Task: estimate the HSE06 result for delta-ZnAu2(CN)4 (space group C2/c).
Answer: calculated minimum direct energy gap 3.71 eV, calculated electronic band gap Eg with SOC included 3.52 eV and calculated smallest direct gap including spin–orbit coupling (SOC) 3.52 eV

Q: What does HSE06 give for CuS2BrO8 (space group C2/m)?
A: The calculated minimum direct energy gap is 1.01 eV.

Q: What does HSE06 give for ThBr3Cl (space group C2/m)?
A: The calculated minimum direct energy gap is 4.22 eV, the calculated electronic band gap Eg with SOC included is 4.21 eV and the calculated smallest direct gap including spin–orbit coupling (SOC) is 4.21 eV.

Q: What does HSE06 give for Li2SrUTe4 (space group P2/m)?
A: The calculated minimum direct energy gap is 1.73 eV.

Q: What does HSE06 give for K5(PO4)F2 (space group Amm2)?
A: The calculated minimum direct energy gap is 5.38 eV and the calculated electronic band gap Eg with SOC included is 5.37 eV.

Task: estimate the HSE06 result for KFeAlF6 (space group C2/c).
Answer: calculated minimum direct energy gap 4.32 eV

Task: estimate the HSE06 result for ordered Rb0.25K0.75NO3 (space group R32).
Answer: calculated minimum direct energy gap 5.21 eV and calculated electronic band gap Eg with SOC included 5.11 eV

Task: estimate the HSE06 result for CaInNbO5 (space group C2/c).
Answer: calculated minimum direct energy gap 4.52 eV and calculated electronic band gap Eg with SOC included 4.27 eV

Task: estimate the HSE06 result for CsAuNpS3 (space group Cmcm).
Answer: calculated minimum direct energy gap 1.92 eV

Q: What does HSE06 give for Li5CoF8 (space group Cmmm)?
A: The calculated minimum direct energy gap is 5.51 eV and the calculated electronic band gap Eg with SOC included is 5.44 eV.

Task: estimate the HSE06 result for Cs2MnSnCl6 (space group Fm-3m).
Answer: calculated minimum direct energy gap 3.48 eV and calculated electronic band gap Eg with SOC included 3.34 eV

Q: What does HSE06 give for RbMg4AsP2 (space group P4/mmm)?
A: The calculated minimum direct energy gap is 2.09 eV and the calculated electronic band gap Eg with SOC included is 1.75 eV.